Relaxed structures from a DFT study of MgZnO2 (Pmc21) with Nb on 6.25% of the Zn sites (1.3×10²¹ cm⁻³); ordered alloy, periodic array of neutral dopants, at the undoped r2SCAN lattice

They can include metastable forms, forms that only their symmetry keeps from distorting, and reference structures, such as a clean host or a free molecule. Many lattices were held, and may come from another functional.

A doped cell (16 Mg, 1 Nb, 32 O and 15 Zn atoms, net moment 2 μB), relaxed in r2SCAN on the undoped crystal's lattice:
64
Lattice="6.5291 5.614 5.1527 -6.5291 -5.614 5.1527 6.5291 -5.614 -5.1527" pbc="T T T"
Mg 3.261 -6.569 -2.558
Zn 4.827 -3.733 -2.6
Nb 8.162 -3.759 -2.25
O 3.251 -4.702 -1.964
O 6.432 -4.77 -1.943
Mg 0.022 -10.263 -0.005
Zn 1.633 -7.494 -0.002
Mg 0.018 -4.643 -0.001
Mg 3.247 -4.643 0
Zn 1.633 -1.869 0.007
Zn 4.905 -1.868 -0.002
Mg 6.456 -4.716 0.059
Zn 8.162 -1.781 0.055
O 8.162 -3.765 0.343
O 0.008 -6.519 0.586
O 3.257 -6.519 0.586
O 1.633 -3.742 0.608
O 4.876 -3.746 0.601
O -0.003 -0.907 0.587
O 3.269 -0.907 0.586
O 6.518 -0.9 0.622
O 9.805 -0.9 0.623
O 1.633 -9.361 0.718
Mg -0.033 -6.496 2.543
Mg 3.298 -6.495 2.543
Zn 8.162 -3.749 2.491
Mg -0.033 -1.023 2.544
Mg 3.3 -1.021 2.544
Mg -3.268 -6.588 2.605
Zn -1.645 -3.745 2.59
Zn 1.633 -3.726 2.593
Zn 4.911 -3.744 2.592
Mg 6.534 -0.955 2.594
Zn 4.97 1.884 2.55
Zn 8.162 1.87 2.566
O 1.633 -7.361 3.147
O 8.162 -1.897 3.142
O -1.605 -7.478 3.159
O -3.297 -4.696 3.157
O -0.005 -4.666 3.193
O 3.271 -4.666 3.194
O 6.563 -4.695 3.157
O -1.652 -1.873 3.174
O 4.918 -1.872 3.174
O 1.634 -1.825 3.162
O 3.364 0.846 3.208
O 6.544 0.913 3.187
Mg -3.286 -4.65 5.147
Mg -0.006 -4.646 5.157
Mg 3.272 -4.646 5.158
Zn -1.641 -1.875 5.158
Zn 1.633 -1.868 5.158
Zn 4.907 -1.874 5.159
Mg 3.339 0.898 5.21
Zn 4.89 3.747 5.152
O -1.651 -3.76 5.734
O 1.633 -3.754 5.735
O 4.916 -3.76 5.736
O -0.008 -0.95 5.792
O 3.273 -0.949 5.791
O 4.918 1.869 5.752
Mg 0.005 -0.973 7.758
O -1.658 -1.862 8.312
O 1.633 -1.876 8.329
